When the Ti2MoAl (110) surface in Fm-3m (d_slab = 6.7 Å) is calculated with LDA, the DOS near E_F (about ±0.2 eV) is 1.086 states/eV per atom.